Calculated properties

Q: What does MACE-MPA-0 (machine-learned potential) give for trigonal Pb2SeTe (P3m1)?
A: The elastic constant C11 is 29.12 GPa, the elastic constant C12 is 34.58 GPa, the elastic constant C13 is 11.54 GPa, the elastic constant C33 is 45.71 GPa and the elastic constant C44 is 6.29 GPa.

Task: estimate the r2SCAN meta-GGA result for L21 MnIr2Si (remark: doubtful: the cell is unstable against strain in DFT).
Answer: elastic constant C11 249.0 GPa, elastic constant C12 277.1 GPa and elastic constant C44 102.9 GPa

Task: estimate the PET-MAD-S 1.6 (machine-learned potential) result for tetragonal Cs2I3BrF2 (I4mm).
Answer: elastic constant C11 19.45 GPa, elastic constant C12 9.92 GPa, elastic constant C13 7.99 GPa, elastic constant C33 57.75 GPa and elastic constant C44 0.23 GPa

Q: What does PET-OMat-S (machine-learned potential) give for CrMn2Pt (Fm-3m) (on the lattice of CrMn2Co)?
A: The elastic constant C11 is 268.5 GPa, the elastic constant C12 is 403.4 GPa and the elastic constant C44 is 126.9 GPa.

Task: estimate the MACE-MPA-0 (machine-learned potential) result for Y3C2 (R-3m).
Answer: elastic constant C11 149.7 GPa, elastic constant C12 52.89 GPa, elastic constant C13 12.24 GPa, elastic constant C33 124.0 GPa and elastic constant C44 -1.10 GPa

Q: What does PET-OMat-S (machine-learned potential) give for tetragonal In3B2P5 (P4/mmm)?
A: The elastic constant C11 is 139.9 GPa, the elastic constant C12 is 39.07 GPa, the elastic constant C13 is 44.81 GPa, the elastic constant C33 is 80.03 GPa and the elastic constant C44 is -2.04 GPa.

Task: estimate the PET-MAD-S 1.6 (machine-learned potential) result for K2CdGeSe4 (I-4).
Answer: elastic constant C11 54.87 GPa, elastic constant C12 18.99 GPa, elastic constant C13 17.69 GPa, elastic constant C33 21.15 GPa and elastic constant C44 9.72 GPa

Task: estimate the r2SCAN meta-GGA result for tetragonal ScN (scandium mononitride) (P4_2/mnm) (remark: doubtful: the cell is unstable against strain in DFT).
Answer: elastic constant C11 110.0 GPa, elastic constant C12 129.2 GPa, elastic constant C13 140.7 GPa, elastic constant C33 245.7 GPa and elastic constant C44 62.94 GPa

Q: What does GAM give for rhombohedral Mg2Zn2STe3 (R3m)?
A: The elastic constant C11 is 38.67 GPa, the elastic constant C12 is 40.70 GPa, the elastic constant C13 is 21.03 GPa, the elastic constant C33 is 73.73 GPa and the elastic constant C44 is 14.07 GPa.

Task: estimate the DFT (PBEsol) result for HfMnPtRh (F-43m) (remark: doubtful: the cell is unstable against strain in DFT).
Answer: elastic constant C11 120.4 GPa, elastic constant C12 225.9 GPa and elastic constant C44 84.76 GPa

Q: What does r2SCAN meta-GGA give for hexagonal TiC (titanium monocarbide) (P-6m2) (remark: doubtful: the cell is unstable against strain in DFT)?
A: The elastic constant C11 is 382.0 GPa, the elastic constant C12 is 90.53 GPa, the elastic constant C13 is 161.9 GPa, the elastic constant C33 is 456.3 GPa and the elastic constant C44 is -86.05 GPa.

Q: What does SevenNet-0 (machine-learned potential) give for hexagonal Bi3O (P6_3/mcm)?
A: The elastic constant C11 is 65.11 GPa, the elastic constant C12 is 86.43 GPa, the elastic constant C13 is 36.14 GPa, the elastic constant C33 is 38.56 GPa and the elastic constant C44 is -110.0 GPa.